First-principles data

* XeF2 adsorbed on hydroxylated monoclinic HfO2(-111), with 2.3 terminal OH and 2.3 bridging OH per nm², coverage 0.76 per nm², reacted: split into Xe (on Hf) and 2 × F (on Hf), 2 Xe-F bonds opened: HSE06-D3//r2SCAN+rVV10 (remark: not checked against measurements; other products may be lower) reactive adsorption energy relative to the gas-phase molecule (negative = exothermic) -3.62 eV
* GeH4 adsorbed on bare Ge(100), with buckled dimers (p(2×2)), coverage 0.78 per nm², reacted: split into GeH3 (on Ge) and H (on Ge), 1 Ge-H bond opened: HSE06-D3//r2SCAN+rVV10 (remark: the same calculation in r2SCAN+rVV10 missed its lab check; other products may be lower) reactive adsorption energy relative to the gas-phase molecule (negative = exothermic) -1.40 eV
* BCl₃ adsorbed on amorphous SiO₂ with 4.1 F per nm², coverage 0.69 per nm², reacted: split into BCl2 (on O) and Cl (on Si), 1 B-Cl bond opened: rev-vdW-DF2//r2SCAN+rVV10 (remark: not checked against measurements; one small patch, and a learned potential made the glass; the surface is metastable, as it has a lower form; other products may be lower) reactive adsorption energy relative to the gas-phase molecule (negative = exothermic) -1.20 eV
* AsH₃/NiSi(010), clean surface, Pnma setting (b shortest), coverage 0.89 per nm², reacted: split into AsH (on Ni and Si) and 2 × H (on Si), 2 As-H bonds opened: vdW-DF2 (remark: not checked against measurements; the thin slab distorts; the surface is metastable, as it has a lower form; other products may be lower) reactive adsorption energy relative to the gas-phase molecule (negative = exothermic) -1.65 eV
* hexafluorobutadiene adsorbed on hydroxylated bixbyite Y2O3(111), with 3.1 bridging OH per nm², coverage 0.52 per nm², reacted: split into C4F5 (on O and Y) and F (on Y), 1 C-F bond opened: r2SCAN+rVV10 (remark: not checked against measurements; other products may be lower) reactive adsorption energy relative to the gas-phase molecule (negative = exothermic) -4.07 eV
* atomic F adsorbed on chlorinated α-Al2O3(0001), with 5.1 terminal Cl and 5.1 bridging OH per nm², coverage 0.73 per nm², reacted: on 1 Al, Cl came loose from the slab, and in the surface 1 Al-Cl bond opened: RPBE-D3//r2SCAN+rVV10 (remark: not checked against measurements; other products may be lower) reactive adsorption energy relative to the gas-phase molecule (negative = exothermic) -2.29 eV
* SiCl4 adsorbed on fluorinated wurtzite ZnO(0001), with 5.6 bridging F per nm², coverage 0.92 per nm², reacted: split into SiCl3 (on F) and Cl (on Zn), 1 Si-Cl bond opened: rev-vdW-DF2//r2SCAN+rVV10 (remark: not checked against measurements; the slab has an unscreened polarization field; other products may be lower) reactive adsorption energy relative to the gas-phase molecule (negative = exothermic) -1.84 eV
* Si(nPr)Cl3 adsorbed on bare θ-TaN(0001), ending in Ta, coverage 1.12 per nm², reacted: split into SiC3H7 (on Ta) and 3 × Cl (on Ta), 3 Si-Cl bonds opened: vdW-DF2 (remark: the same calculation in r2SCAN+rVV10 missed its lab check; the surface is metastable, as it has a lower form; other products may be lower) reactive adsorption energy relative to the gas-phase molecule (negative = exothermic) -5.64 eV
* GaCl3 adsorbed on bare Si(100), with buckled dimers (p(2×2)), coverage 0.85 per nm², reacted: split into Ga (on Si) and 3 × Cl (on Si), 3 Ga-Cl bonds opened: RPBE-D3//r2SCAN+rVV10 (remark: the same calculation in r2SCAN+rVV10 missed its lab check; counts from the monomer, though the vapour can be largely dimers; other products may be lower) reactive adsorption energy relative to the gas-phase molecule (negative = exothermic) -3.64 eV
* SiH₂Cl₂ adsorbed on the Ru(0001)(2×2)-O surface with O in hcp hollows at 1/4 ML, coverage 0.99 per nm², reacted: split into SiHCl (on O and Ru), H (on Ru) and Cl (on Ru), 1 Si-H and 1 Si-Cl bonds opened: rev-vdW-DF2 (remark: not checked against measurements; other products may be lower) reactive adsorption energy relative to the gas-phase molecule (negative = exothermic) -2.42 eV
* Mg(EtCp)2 adsorbed on bare Cu(111), coverage 0.67 per nm², reacted: split into MgC7H9 (on Cu) and C7H9 (on Cu), 5 Mg-C bonds opened: r2SCAN+rVV10 (remark: this method missed its lab check; other products may be lower) reactive adsorption energy relative to the gas-phase molecule (negative = exothermic) -2.20 eV
* ZnEt2 adsorbed on bare β-Ga2O3(010), coverage 0.73 per nm², reacted: split into ZnC2H5 (on Ga and O) and C2H5 (on Ga), 1 Zn-C bond opened: HSE06-D3//r2SCAN+rVV10 (remark: not checked against measurements; the surface is metastable, as it has a lower form; other products may be lower) reactive adsorption energy relative to the gas-phase molecule (negative = exothermic) -3.27 eV
* Si₂Cl₆/CoSi₂(111) adsorption system, bare substrate with Si-Co-Si trilayer termination, coverage 0.91 per nm², reacted: split into Si2Cl5 (on Co) and Cl (on Co and Si), 1 Si-Cl bond opened: vdW-DF2 (remark: not checked against measurements; other products may be lower) reactive adsorption energy relative to the gas-phase molecule (negative = exothermic) -0.56 eV
* Ru(EtCp)2 adsorbed on bare Ti(0001), coverage 0.84 per nm², reacted: split into RuC14H16 (on Ti) and 2 × H (on Ti), 1 Ru-C and 2 C-H bonds opened: r2SCAN+rVV10 (remark: this method missed its lab check; the slab's magnetism is unchecked; the slab's magnetism is probably much exaggerated; other products may be lower) reactive adsorption energy relative to the gas-phase molecule (negative = exothermic) -6.14 eV
* AsH3 adsorbed on bare Ir(111), coverage 0.98 per nm², reacted: split into As (on Ir) and 3 × H (on Ir), 3 As-H bonds opened: r2SCAN+rVV10 (remark: this method missed its lab check; other products may be lower) reactive adsorption energy relative to the gas-phase molecule (negative = exothermic) -4.06 eV
* WCl₅ on an otherwise clean Rh(111) surface, coverage 1.01 per nm², reacted: split into WCl4 (on Rh) and Cl (on Rh), 1 W-Cl bond opened: r2SCAN+rVV10 (remark: this method missed its lab check; the clean slab may have lower forms; other products may be lower) reactive adsorption energy relative to the gas-phase molecule (negative = exothermic) -4.91 eV